First-principles data

Q: What does HSE06 give for a vacancy of In in InGaZnO4 (space group P2/m) (with its cations ordered, in its lowest form at each charge) (remark: a doubtful state; the supercell may bias an open shell's anisotropy; a charge isn't stable at this strain; not checked against measurements)?
A: The Fermi level above E_V at which the stable charge state changes between 0 and -2, with -2% biaxial strain in the (001) plane is 1.547 eV.

Task: estimate the r2SCAN+rVV10//rev-vdW-DF2 result for CHNCHC(ads) on CoSi(100) with Co/Si termination (remark: the same calculation in rev-vdW-DF2 missed its lab check; the slab's lower magnetic state isn't used).
Answer: energy of formation from CH4(g), NH3(g) and H2(g) 4.82 eV

Task: estimate the ωB97M-V/SMD//B3LYP-D4 with 12 explicit outer waters result for the reaction [Cu(C2H3O2)(H2O)5]⁺ + C2H3O2⁻ ⇌ [Cu(C2H3O2)2(H2O)3] + 2 H2O in aqueous solution (ligand, in any protonation state: acetate) (remark: this method missed its lab check; the method's mean absolute error on like measurements is 1.8 log units).
Answer: log10 K_assoc at T = 25 °C 2.3 and ΔG° of reaction at 25 °C -13.1 kJ mol⁻¹

Q: What does r2SCAN + T-matrix and Boltzmann transport give for Ca on Ge's site in zinc-blende GeSi (space group F-43m) (ordered model, charge -2, Ca relaxed off the site, no free-carrier scattering, 1e20 defects/cm³) (remark: this method missed its lab check on dopants that give free carriers; the real, disordered material conducts heat much less well; rough, as an atom is too loosely held to be harmonic)?
A: The mean phonon-defect scattering rate τ⁻¹ at a frequency of 0.5 THz is 0.10 ns⁻¹, the mean phonon-defect scattering rate τ⁻¹ at a frequency of 1 THz is 1.9 ns⁻¹, the mean phonon-defect scattering rate τ⁻¹ at a frequency of 1.5 THz is 22 ns⁻¹, the mean phonon-defect scattering rate τ⁻¹ at a frequency of 2 THz is 100 ns⁻¹, the mean phonon-defect scattering rate τ⁻¹ at a frequency of 3 THz is 160 ns⁻¹ and the mean phonon-defect scattering rate τ⁻¹ at a frequency of 4 THz is 130 ns⁻¹.